Computed values

cubic Rh [Fm-3m, cubic], substitutional Zn solute on the Rh site at a coherent (111) twin boundary by RPBE on r2SCAN geometries (remark: not checked against measurements) -> segregation energy (on the site nearest the fault plane, negative if bound) -0.075 eV
hexagonal Ru [P6<sub>3</sub>/mmc, hexagonal], yttrium on the ruthenium sublattice at the γ<sub>us</sub> configuration for (10-10) slip by 1/3[-12-10] by r²SCAN (remark: not checked against measurements; the reference site may not be converged) -> segregation energy (on the site nearest the fault plane, negative if bound) -1.395 eV
cubic gallium arsenide GaAs [F-43m, cubic], interstitial lithium atom at a (110)-oriented antiphase boundary, after a lateral shift from the ideal structure, charge state +1 by PBEsol on rescaled r2SCAN geometries (VASP) (remark: not checked against measurements) -> segregation energy (on the lowest site in the fault, negative if bound) 0.038 eV, segregation energy (on the lowest site near the fault, negative if bound) -0.014 eV
IrSi(011) slab with one As atom substituted at the Ir site 0.8 Å below its Si-terminated surface, axis convention b < a < c, As relaxes away from the substitutional site by rev-vdW-DF2 (remark: this method missed its lab check on pure metals; metastable, as the impurity lies lower away from the site; reference state: a whole plane shifted sideways, so it may depend on the slab's size) -> segregation energy (from the like site 3.5 Å deep, negative if this site is favored) -1.30 eV